Calculated properties

crystal & space group & theory & E$_f$ [eV/atom] \\
\hline
V2WSi6 & C222 & optB88-vdW & -0.21 \\
Ta3RuV2N6 & P-6 & HSE06 hybrid DFT & -0.71 \\
Au$_4$Sc$_2$HgAgSi$_4$ & Imm2 & rMS-RPBEl & -0.34 \\
ordered Hf$_{0.75}$Zr$_{0.25}$N & Pmmm & BLYP & -1.69 \\